Simulation summary

## Hf<sub>4</sub>TaSe<sub>10</sub> [No. 12], neutral H<sub>i</sub> defect, simulation box of 30 atoms
r²SCAN+D3(BJ) results
largest shift of a host atom: 0.264 Å

## YZnFeO<sub>6</sub> [No. 149]
r²SCAN results
remark: doubtful
density of states within about 0.4 eV of the Fermi level: 0.720 states/eV per atom
spin polarisation near the Fermi level: -2.19 %
energy of mixing from YZn2O6 and YFe2O6 in the P-31m structure: -73.69 meV/atom

## Mo<sub>2</sub>Al [No. 164], neutral Va<sub>Mo</sub> defect, 27-atom simulation cell, Al-rich chemical potentials
r²SCAN results
formation energy: 2.0 eV

## palladium(II) diphosphate (Pd<sub>2</sub>P<sub>2</sub>O<sub>7</sub>) [No. 15], Au<sub>Pd</sub> defect (site 2 of 2), site fraction 1/8
PET-OMat-S (machine-learned potential) results
substitution energy: 1.0 eV

## Li2SrSnSe4 [I-42m], neutral Sr-on-Li antisite, 32-atom cell, from the pure elements
HSE results
remark: doubtful: it includes the strain energy of another functional's geometry
formation energy: 0.3 eV

## KTcCl<sub>3</sub> [No. 9], neutral Tc<sub>i</sub> defect, 40-atom supercell, referenced to the pure elements
PET-OMat-S (machine-learned potential) results
formation energy: 2.7 eV

## MgTaIrZn [No. 216], Cu<sub>Ir</sub> defect, site fraction 1/8
vdW-DF2 results
remark: doubtful: it includes the strain energy of another functional's geometry
substitution energy: 2.2 eV

## NaLiPb<sub>2</sub>S<sub>3</sub> [No. 8]
PET-MAD-S 1.6 (machine-learned potential) results
remark: doubtful: the cell and its end members may not have kept one structure
energy of mixing from Na2Pb2S3 and Li2Pb2S3 in the C2/m structure: 17.34 meV/atom